{"formula": "Mg3BeO4", "sg": "P3m1", "xc": "MACE-MPA-0+D3(BJ) (machine-learned potential)", "lowest optical phonon at the zone centre (negative if imaginary) [cm⁻¹]": 103.9}
{"formula": "GaInY6N8", "sg": "C2/m", "xc": "DFT-LDA", "remark": "doubtful", "mean electron mass [m_e]": 0.31}
{"formula": "Bi4O4Cl3Br", "sg": "Amm2", "case": "+1.5% biaxial strain in the (001) plane", "xc": "PBE+D3(BJ)", "lattice constant a [Å]": 3.973, "lattice constant b [Å]": 7.944, "lattice constant c [Å]": 14.74, "density [g/cm³]": 7.757, "mean distance to the nearest neighbour [Å]": 2.597, "shortest distance from Cl to its first shell of neighbours [Å]": 3.070}
{"formula": "Bi4S3Te3", "sg": "Cm", "case": "(100) in-plane biaxial strain of +1.6%", "xc": "PBE+D3(BJ)", "lattice constant a [Å]": 19.06, "lattice constant b [Å]": 4.262, "lattice constant c [Å]": 7.364, "density [g/cm³]": 7.364, "mean distance to the nearest neighbour [Å]": 2.936, "shortest distance from Bi to its first shell of neighbours [Å]": 2.767}